Simulation summary

crystal; symmetry; case; theory; remark; result
a-InGaZnO₄ model prepared by cooling at 270 K/ps; -; "Zn atom (bonded to 4 O; 2.00 Å from the defect) at an O vacancy (charge +2; the missing O was bonded to 2 In and 1 Zn; nearest metals Zn at 2.0 Å, In at 2.5 Å, In at 2.6 Å, Zn at 2.8 Å and Zn at 3.0 Å)"; LAK on r2SCAN geometries; "such values missed their lab check; a learned potential made the glass; includes a lasting rearrangement of the glass"; QCC C_Q for Zn-67 12.3 MHz
amorphous Ga₂O₃; -; O atom (bonded to 3 Ga at 1.85 to 1.96 Å) (the higher in coupling of 2 such), undefected host, quenched structure no. 2; r²SCAN; "such values missed their lab check; a learned potential made the glass"; "C_Q(¹⁷O) 5.18 MHz; asymmetry ηQ of the quadrupole coupling tensor 0.17"
SiClF₃* dissociation to SiF₃* + Cl* on the CoSi(100) surface exposing both Co and Si; -; -; r2SCAN+rVV10//rev-vdW-DF2; "not checked against measurements; the slab's lower magnetic state isn't used"; ΔE of reaction with adsorbates at infinite separation -1.00 eV
Ru(CH₂CHCH₂)(ads) → Ru(CH₂CHCH)(ads) + H(ads) on the Ru(0001) surface; -; -; optB88-vdW//rev-vdW-DF2; the same calculation in rev-vdW-DF2 missed its lab check; barrier height from the adsorbed reactant to the transition state 0.57 eV
surface-hydroxylated (0001) α-Al₂O₃ (areal density of bridging OH = 15.3 nm⁻²); -; intact adsorbed BF3, at a coverage of 0.73/nm²; r2SCAN on r2SCAN+rVV10 geometries; -; change in the vacuum energy level from the adsorbate-free to the adsorbate-covered surface 0.88 eV
a-In–Ga–Zn–O with cation ratio In:Ga:Zn = 5:1:3; -; "O atom (neighbours Zn at 2.01 Å (which has 4 O), In at 2.13 Å (5 O), In at 2.15 Å (5 O), Zn at 2.16 Å (4 O); 2.31 Å from the defect) at an O vacancy (charge +2; the missing O was bonded to 2 In, 1 Ga and 1 Zn; nearest metals In at 2.3 Å, In at 2.3 Å, Zn at 2.5 Å, Ga at 2.9 Å and In at 3.3 Å)"; r2SCAN with half a core hole; "such values missed their lab check; a learned potential made the glass; the structure isn't a minimum in HSE06; includes a lasting rearrangement of the glass"; "O K-edge absorption onset shift relative to the same atom without the defect -0.98 eV; O K-edge absorption centroid shift relative to the same atom without the defect 0.08 eV"
RuAl (ruthenium monoaluminide); No. 221; freestanding 0.63-nm-thick (110)-oriented thin film, 3 atomic planes, ordered array of 7.9 N adatoms per nm² on the upper surface, at 300 K, current flow in the [1-10] direction; PBEsol on rescaled r2SCAN geometries; not checked against measurements; "ballistic conductance normalised to width 3.47 G₀/nm; ballistic conductance per unit cross-sectional area 0.426 ×10¹⁵ S/m²; conductance per unit cross section relative to bulk in the ballistic limit 0.311; relative conductivity σ/σ_bulk (constant-τ approximation, same τ for both) 0.137; G_bal/G_bal,clean along the same crystal direction 0.467"
sinoite (disilicon dinitride oxide); -; defect pair of antisite N on the O sublattice and H in an interstitial position (N(O)–Hᵢ), charge 0, Cs symmetry, atom: the defect's N, with 1 H and 2 Si as neighbours; r²SCAN; -; "Einstein wavenumber ν̃_E in the stiffest direction with the remaining atoms held fixed 1036 cm^-1; middle principal Einstein frequency of the atom with the rest of the lattice held fixed 984 cm^-1; Einstein wavenumber along the softest principal axis (all other atoms fixed) 313 cm^-1"
gas-phase reaction Ca(NEt2)2 → CaH(NEt2) + EtN=CHMe; -; -; PBE0-D3(BJ); "not checked against measurements; the saddle lies below the separated products"; "ΔH‡_298K for a single step 93.2 kJ/mol; single-step entropy of activation, ΔS‡, at 298 K and 1 bar 5 J/(mol K)"
GaAs (F-43m) with Be on 6.25% of the Ga sites (1.4×10²¹ cm⁻³); -; periodic array of neutral dopants, at the undoped r2SCAN lattice, no spin-orbit coupling; HSE06 on r2SCAN geometries; not checked against measurements; "number of valence-band holes per acceptor 1; calculated undoped band-gap energy Eg0 1.300 eV"
7-layer stack of H-MoTe2 in AbA BcB CaC AbA BcB CaC AbA stacking; -; sites labeled bottom to top, uppercase for anions and lowercase for cations; r2SCAN+rVV10; -; "separation of the closest atomic planes of layers 1 and 2 (numbered bottom to top) 3.570 angstrom; separation of the closest atomic planes of layers 2 and 3 (numbered bottom to top) 3.561 angstrom; separation of the closest atomic planes of layers 3 and 4 (numbered bottom to top) 3.558 angstrom; separation of the closest atomic planes of layers 4 and 5 (numbered bottom to top) 3.558 angstrom; separation of the closest atomic planes of layers 5 and 6 (numbered bottom to top) 3.560 angstrom; separation of the closest atomic planes of layers 6 and 7 (numbered bottom to top) 3.570 angstrom"
rutile TiO₂ supercell (8 formula units) with 3 Sn substituting for Ti; -; one quasirandom arrangement, vanishing stress tensor, sp. gr. C2; GGA-PBEsol; "not checked against measurements; functionals give different space groups"; "ω_min of the optical phonons at Γ (24-atom cell, nonanalytic term excluded) 56 cm^-1; maximum zone-center optical frequency ω_max for the 24-atom cell excluding LO-TO splitting 770 cm^-1"
SiCl₂CH₃(a) → SiClCH₃(a) + Cl(a) on the Si-terminated (112) face of the tetragonal polymorph of MoSi₂; -; -; rev-vdW-DF2; "this method missed its lab check; no saddle, as the path falls straight to the products"; barrier along the proposed path, relative to the adsorbed reactant 0.37 eV
antipolar orthorhombic (Pbca) Hf0.5Zr0.5O2 with Al on 6.25% of the cation sites, Ge on 3.12% of the cation sites and compensating vacancies on 1.56% of the O sites; -; stress-free, one quasi-random Zr15Hf14Al2GeO63 cell; r2SCAN+rVV10; not checked against measurements; "shortest pseudocubic lattice parameter 4.996 angstrom; intermediate pseudocubic lattice constant 5.030 angstrom; longest edge of the pseudocubic cell 5.202 angstrom"
gas-phase ion-pair formation e⁻ + InMe(NH3) → In(NH3)⁺ + CH3⁻ + e⁻; -; -; B2GP-PLYP-D3(BJ)//ωB97X-D3(BJ); not checked against measurements; thermochemical threshold Eth(0 K) 7.14 eV
gas-phase reaction Co(MeCp)(chd) + NH3 → Co(NH2)(chd) + MeCpH; -; chd: 1,3-cyclohexadiene; ωB97M-V//PBE0-D3(BJ); "not checked against measurements; unsure, as CCSD(T) disagrees; spin-contaminated; the products need a change of spin; the barrier from the reactants' complex may be much higher"; "one-step barrier height in enthalpy at 298 K with respect to the free reactants 190.3 kJ/mol; ΔG‡ (298 K, 1 bar), one step, relative to separated reactants 230 kJ/mol; ΔG‡ (500 K, 1 bar), one step, relative to separated reactants 258 kJ/mol; ΔG‡ (700 K, 1 bar), one step, relative to separated reactants 286 kJ/mol"
Si (elemental silicon); -; C in an interstitial position (Cᵢ), global-minimum configuration found for each charge state; r²SCAN; -; "relaxation volume (charge state +1, electron reservoir at the VBM) 9.6 Å3; defect relaxation volume in charge state +1 at EF = E_CBM 6.7 Å3; (dE_f/dε_∥)_min over orientations, (001) biaxial strain, tension positive, q = +1, EF = E_VBM -152 meV/%; maximum dE_f/dε over defect orientations for biaxial tensile strain in the (001) plane, q = +1, EF at the VBM 83 meV/%; rate of change of the formation energy with uniaxial-stress tensile strain along [110], q = +1, Fermi energy at the valence band edge, lowest value over orientations -71 meV/%; max ∂E_form/∂ε for [110] uniaxial stress, tension positive, maximum taken over orientations, charge state q = +1, εF = VBM 91 meV/%"
reaction Ir(acac)2* + H* → Ir(acac)* + Hacac* on Si-terminated IrSi(011) (axes b < a < c); -; Hacac: acetylacetone (enol), acac: acetylacetonate; harmonic transition-state theory on rev-vdW-DF2; "this method missed its lab check on barriers; a much lower path may exist; only an estimate, as no saddle converged"; "log10 of the forward rate constant in s⁻¹ at 200 °C, per site at unit coverages -7.5; log10 of the forward rate constant in s⁻¹ at 300 °C, per site at unit coverages -4.2; log10 of the forward rate constant in s⁻¹ at 400 °C, per site at unit coverages -1.8; log10 of the backward rate constant in site⁻¹ s⁻¹ at 300 °C and unit coverages -2.2"
fluorinated monoclinic ZrO2(001), with 7.5 bridging F per nm²; -; recoil ejection of F from the surface, single trajectory, topmost F bonded to 2 Zr atoms of the slab and given 8.43 eV of kinetic energy along the outward normal, 1.07 nm² supercell, T = 0 K; r2SCAN molecular dynamics; the fragment may still share charge with the slab where its flight was stopped; "spin moment inside the atomic spheres of the fluorine at 5.94 fs 0.00 μ_B; spin moment inside the atomic spheres of the fluorine at 12.47 fs 0.00 μ_B; spin moment inside the atomic spheres of the fluorine at 18.62 fs 0.00 μ_B; spin moment inside the atomic spheres of the fluorine at 27.01 fs 0.00 μ_B; spin moment inside the atomic spheres of the fluorine at 36.57 fs 0.00 μ_B; spin moment inside the atomic spheres of the fluorine at 45.35 fs 0.29 μ_B"
pseudomorphic Fe on Au(110); -; 1 monolayer; r2SCAN+rVV10; "includes a change of the substrate itself; a form with a torn or sheared substrate is lower"; "vacuum level relative to the Fermi level 3.97 eV; d_min(first layer–Au_sub) 2.56 angstrom; Bader charge q per atom, first atomic layer 0.68 e; unsigned Hirshfeld spin moment per atom in the outermost layer 3.37 μ_B; first moment of the top layer's d-projected DOS relative to EF -1.60 eV"
(101)-oriented α-cristobalite SiO₂ with single ≡Si–OH groups at a surface concentration of 4.9 nm⁻²; -; "reaction O-H* + MoO2Cl2 → O-MoO2Cl* + HCl at a full inhibitor layer of (dimethylamino)trimethylsilane (bound by SiMe3(NMe2) + H* → SiC3H9* + C2H7N; 2.5 per nm²), less one molecule per cell,, 1.63 nm² periodic slab model"; r2SCAN+rVV10; -; "d(H–Cl) of the reacting pair at the TS 1.41 angstrom; d(Mo–O) of the reacting pair at the TS 1.98 angstrom; d(O–H) of the reacting pair at the TS 1.40 angstrom; d(Mo–Cl) of the reacting pair at the TS 2.75 angstrom"
m-hafnium dioxide; -; Ru incorporated on the Hf sublattice (RuHf), charge -1, spin 1/2, about C1 symmetry, nucleus: Ru with 6 O at 1.99 to 2.23 Å, part of the defect and with the most spin; PBEsol on HSE06 geometries; "not checked against measurements; the sign means little, as η is near 1"; CQ(¹⁰¹Ru) 131 MHz
In3AlAs4; P-43m; Si on As's site, an ordered alloy, in the growth that favours it most, with chemical potentials relative to the elements of 0 eV for Si and -0.72 eV for As; r2SCAN+rVV10 with HSE06 band edges; not checked against measurements; "charge-state -1 formation energy (EF at the VB maximum) 1.57 eV; ΔHf (EF = E_VBM + Eg/2) 1.06 eV"
single Ru adatom at a close-packed step of Mo(110); -; -; GGA-PBEsol; the same calculation in r2SCAN+rVV10 missed its lab check on metal adatoms; step-foot adsorption energy, E_ads = E(slab+atom) − E(slab) − E(atom) -7.530 eV
the sublimation 1/2 Ga2(C7H13N2)2(Me)4(s) → GaC9H19N2(g) (C7H13N2 has SMILES CC(C)[N-]C1=NCCC1); -; molecular crystal, space group P21/c, 2 formula units per primitive cell, hypothetical packing copied from the Al analogue; rev-vdW-DF2; this method missed its lab check on differences between like compounds; zero-point energy difference (gas − solid) -8.4 kJ/mol
isolated system of one neutral boron atom and one neutral scandium atom; -; lowest-energy state found, classical scattering from the repulsive branch, as a function of c.m. collision energy; scalar-relativistic LDA; not checked against measurements; "cross section for momentum transfer at an energy of 100 eV 1.85 Å²; cross section for momentum transfer at an energy of 300 eV 1.01 Å²; cross section for momentum transfer at an energy of 1000 eV 0.412 Å²; cross section for momentum transfer at an energy of 3000 eV 0.159 Å²"
the gas-phase abstraction MoO2F2 + H → MoO2F + HF; -; -; CCSD(T)//ωB97X-D3(BJ); "the same calculation in ωB97M-V missed its lab check on activation energies; its basis overbinds saddles with such heavy atoms, so the barrier is probably too low"; enthalpic barrier at 298 K from infinitely separated reactants along the doublet reaction path 57.2 kJ/mol
first intermediate along the reaction coordinate for breaking the Si-N bond of Si(NHSiH₃)F₂-NHSiH₃ (a cluster representing silicon nitride) with OH⁻ in aqueous medium; -; "3 further explicit waters, etchant at 1 mol/L, associative path; at this point: adduct"; B3LYP-D4/C-PCM; -; "Si(central)–N(leaving) bond length 1.755 angstrom; internuclear separation R(Si–O) of the new bond 1.696 angstrom; new bond–leaving group bond angle 118 °"
gas-phase reaction Ge(NEt2)2 → Ge(NHEt)(NEt2) + C2H4; -; -; ωB97M-V//PBE0-D3(BJ); not checked against measurements; "enthalpy change of the reaction at 298 K 56.0 kJ/mol; reaction Gibbs energy, ΔrG, at T = 298 K and p = 1 bar 4 kJ/mol; reaction Gibbs energy, ΔrG, at T = 500 K and p = 1 bar -32 kJ/mol; reaction Gibbs energy, ΔrG, at T = 700 K and p = 1 bar -67 kJ/mol"
Cu (111), bare; -; "reaction MoO2Cl2 → MoO2Cl* + Cl* at a full inhibitor layer of ethanol (bound by EtOH → C2H5O* + ½ H2; 4.7 per nm²), less one molecule per cell,, 1.48 nm² periodic slab model"; r2SCAN+rVV10; the inhibitors move aside, over an unknown barrier; "d(Mo–Cl) of the reacting pair at the TS 3.30 angstrom; d(Cl–Cu) of the reacting pair at the TS 2.24 angstrom; d(Mo–Cu) of the reacting pair at the TS 2.51 angstrom"
ionizing collision of an electron with a free HNC molecule producing NH + C⁺ + 2e; -; parent molecule: hydrogen isocyanide; B2GP-PLYP-D3(BJ)//ωB97X-D3(BJ); this method's mean absolute error is over its lab check's limit; thermochemical threshold Eth(0 K) 20.28 eV
bilayer of H-MoSTe (S-Mo-Te from the bottom) on MoSe2 midway between AbA BaB and AbA CbC stacking; -; stacking listed bottom to top, anions in uppercase, layers strained to a common in-plane lattice constant; optB86b-vdW; "not checked against measurements; sensitive to the choice of valence shells"; "stacking energy relative to AbA BaB 18.28 meV per unit cell; interlayer gap Δz between the interfacial atomic planes 3.182 angstrom"